Simulation summary

Q: What does r2SCAN give for an excess carbon atom in a-Ru70Ta30 (avg. across cells) (remark: not checked against measurements; a learned potential made the glass)?
A: The zero-point correction to the activation energy of diffusion is -0.02 eV.

Task: estimate the r2SCAN result for an extra Ar atom in amorphous Ta36Si14N50 (mean over cells) (remark: not checked against measurements; one hop may have a higher saddle; the glass itself settled at a site, which makes this unsure; the chain of hops may not join up in DFT; leaves out a cell with no converged saddle; a learned potential made the glass).
Answer: zero-point correction to the activation energy of diffusion -0.01 eV

Q: What does r2SCAN give for an excess fluorine atom in a-WN (avg. across cells) (remark: not checked against measurements; a cell of the glass isn't fully settled; the settled glass's own saddles weren't calculated, which makes the barrier unsure; a most stable site has a host atom moved to another place, and a lower one may have been missed; a learned potential made the glass)?
A: The zero-point correction to the activation energy of diffusion is -0.01 eV.